| compound | space group | system | method | remark | result |
|---|---|---|---|---|---|
| Cd5SeS4 | R3m | Sn on S's site | r²SCAN+rVV10, against HSE06's band edges | - | donor transition level below the conduction band minimum 0.73 eV; acceptor ionization energy 1.50 eV; trap depth of the deepest defect level, relative to the nearest band edge 0.73 eV |
| Te7O6F30 | R-3 | Mn(Te) | r²SCAN+rVV10, against HSE06's band edges | - | donor transition level below the conduction band minimum 3.70 eV; acceptor ionization energy 2.22 eV; trap depth of the deepest defect level, relative to the nearest band edge 2.22 eV; defect luminescence band maximum 1.91 eV; classical barrier for nonradiative carrier capture 1.42 eV |
| Sc2Se2S | C2/m | Ni(i) | r²SCAN, against HSE06's band edges | - | donor transition level below the conduction band minimum 0.48 eV; trap depth of the deepest defect level, relative to the nearest band edge 0.52 eV |
| ZnSnAsP | I212121 | interstitial Mg | r²SCAN, against HSE06's band edges | - | donor transition level below the conduction band minimum 0.08 eV; trap depth of the deepest defect level, relative to the nearest band edge 0.08 eV |
| In4Sc2O9 | P-3c1 | Na(i) | a hydrogen-like model (on r²SCAN's band mass) | a hydrogen-like estimate | donor transition level below the conduction band minimum 0.02 eV; trap depth of the deepest defect level, relative to the nearest band edge 0.02 eV |
| In4AsP3 | P-43m | Li(i) | a hydrogen-like model (on r²SCAN+rVV10's band mass) | a hydrogen-like estimate | donor transition level below the conduction band minimum 0.01 eV; trap depth of the deepest defect level, relative to the nearest band edge 0.01 eV |
| Zn2K2O3 | P21/c | Na(i) | a hydrogen-like model (on r²SCAN's band mass) | a hydrogen-like estimate | donor transition level below the conduction band minimum 0.04 eV; trap depth of the deepest defect level, relative to the nearest band edge 0.04 eV |
| ZrSnO3 | R-3 | interstitial Cu | r²SCAN+rVV10, against HSE06's band edges | - | donor transition level below the conduction band minimum 1.02 eV; acceptor ionization energy 1.92 eV; trap depth of the deepest defect level, relative to the nearest band edge 1.02 eV |
| Cu2ZnSiTe2Se2 | C2 | Sb on Si's site | r²SCAN, against HSE06's band edges | - | donor transition level below the conduction band minimum 0.79 eV; acceptor ionization energy 1.03 eV; trap depth of the deepest defect level, relative to the nearest band edge 0.56 eV |
| Cd3BeS4 | I-42m | As on Cd's site | r²SCAN, against HSE06's band edges | - | donor transition level below the conduction band minimum 1.10 eV; acceptor ionization energy 2.36 eV; trap depth of the deepest defect level, relative to the nearest band edge 1.10 eV |
| SrSbSe2F | P4/nmm | Cl(Se) | a hydrogen-like model (on r²SCAN+rVV10's band mass) | a hydrogen-like estimate | donor transition level below the conduction band minimum 0.00 eV; trap depth of the deepest defect level, relative to the nearest band edge 0.00 eV |
| Al2AsP | P-4m2 | F(i) | r²SCAN, against HSE06's band edges | - | donor transition level below the conduction band minimum 1.54 eV; acceptor ionization energy 0.38 eV; trap depth of the deepest defect level, relative to the nearest band edge 0.38 eV |
| Zn3TeS2 | Cc | interstitial Li | a hydrogen-like model (on r²SCAN's band mass) | a hydrogen-like estimate | donor transition level below the conduction band minimum 0.03 eV; trap depth of the deepest defect level, relative to the nearest band edge 0.03 eV |
| GaAl7O12 | R-3 | interstitial Mn | r²SCAN, against HSE06's band edges | - | donor transition level below the conduction band minimum 1.36 eV; acceptor ionization energy 6.64 eV; trap depth of the deepest defect level, relative to the nearest band edge 3.23 eV |
| Hf3TiO8 | I-42m | Tl on Hf's site | r²SCAN, against HSE06's band edges | - | donor transition level below the conduction band minimum 4.23 eV; acceptor ionization energy 0.93 eV; trap depth of the deepest defect level, relative to the nearest band edge 0.93 eV; defect luminescence band maximum 2.74 eV; classical barrier for nonradiative carrier capture 1.22 eV |
| orthorhombic Zr3N4 | - | Y(Zr) | r²SCAN, against HSE06's band edges | - | donor transition level below the conduction band minimum 1.94 eV; acceptor ionization energy 0.05 eV; trap depth of the deepest defect level, relative to the nearest band edge 0.05 eV |
| AlGa3O6 | P-1 | Si(i) | r²SCAN, against HSE06's band edges | - | donor transition level below the conduction band minimum 0.40 eV; trap depth of the deepest defect level, relative to the nearest band edge 1.19 eV |
| ZnMgSe2 | P-4m2 | As(Se) | r²SCAN+rVV10, against HSE06's band edges | - | donor transition level below the conduction band minimum 2.69 eV; acceptor ionization energy 1.22 eV; trap depth of the deepest defect level, relative to the nearest band edge 1.22 eV |
| In4SbAs3 | P-43m | Ag(i) | a hydrogen-like model (on r²SCAN+rVV10's band mass) | a hydrogen-like estimate | donor transition level below the conduction band minimum 0.00 eV; trap depth of the deepest defect level, relative to the nearest band edge 0.00 eV |
| Mo3Bi2O12 | P21/c | Co(i) | r²SCAN, against HSE06's band edges | - | donor transition level below the conduction band minimum 0.59 eV; trap depth of the deepest defect level, relative to the nearest band edge 1.04 eV |
| LaP7 | P21/c | Zn(P) | r²SCAN, against HSE06's band edges | - | donor transition level below the conduction band minimum 0.72 eV; acceptor ionization energy 0.72 eV; trap depth of the deepest defect level, relative to the nearest band edge 0.72 eV |
| Zr3SnO8 | P-43m | interstitial Co | r²SCAN, against HSE06's band edges | - | donor transition level below the conduction band minimum 1.18 eV; acceptor ionization energy 4.76 eV; trap depth of the deepest defect level, relative to the nearest band edge 2.20 eV |
| SnTi9O20 | C2/m | Mo(Ti) | r²SCAN, against HSE06's band edges | - | donor transition level below the conduction band minimum 0.85 eV; trap depth of the deepest defect level, relative to the nearest band edge 1.26 eV |
| Y3Si6N11 | P4bm | Co(i) | r²SCAN, against HSE06's band edges | - | donor transition level below the conduction band minimum 1.23 eV; acceptor ionization energy 3.83 eV; trap depth of the deepest defect level, relative to the nearest band edge 1.48 eV |
| CaTa4O11 | P6322 | interstitial S | r²SCAN, against HSE06's band edges | - | donor transition level below the conduction band minimum 2.40 eV; acceptor ionization energy 3.44 eV; trap depth of the deepest defect level, relative to the nearest band edge 2.40 eV |
| InAsS4 | I-4 | Br(i) | r²SCAN, against HSE06's band edges | relaxed again to a volume 9% larger than its try's | donor transition level below the conduction band minimum 1.43 eV; acceptor ionization energy 1.61 eV; trap depth of the deepest defect level, relative to the nearest band edge 1.43 eV |
| Zn2SrO3 | Immm | Co(i) | r²SCAN, against HSE06's band edges | - | donor transition level below the conduction band minimum 0.38 eV; trap depth of the deepest defect level, relative to the nearest band edge 0.59 eV |
| hexagonal La2O3 | P-3m1 | Co(i) | r²SCAN, against HSE06's band edges | - | donor transition level below the conduction band minimum 1.00 eV; acceptor ionization energy 4.29 eV; trap depth of the deepest defect level, relative to the nearest band edge 2.21 eV |
| Cd2GeSiP4 | I-4 | Ni(i) | r²SCAN, against HSE06's band edges | - | donor transition level below the conduction band minimum 1.65 eV; trap depth of the deepest defect level, relative to the nearest band edge 0.43 eV |
| Mg3HgTe4 | P-43m | Li on Mg's site | r²SCAN+rVV10, against HSE06's band edges | - | donor transition level below the conduction band minimum 1.65 eV; acceptor ionization energy 0.38 eV; trap depth of the deepest defect level, relative to the nearest band edge 0.38 eV; defect luminescence band maximum 1.14 eV; classical barrier for nonradiative carrier capture 0.70 eV |
| Al4Ga2O9 | P-3c1 | Cu(i) | r²SCAN, against HSE06's band edges | - | donor transition level below the conduction band minimum 1.34 eV; trap depth of the deepest defect level, relative to the nearest band edge 2.75 eV |
| GaMg2SbN4 | Pc | Mn(Mg) | r²SCAN, against HSE06's band edges | - | donor transition level below the conduction band minimum 1.62 eV; trap depth of the deepest defect level, relative to the nearest band edge 1.28 eV |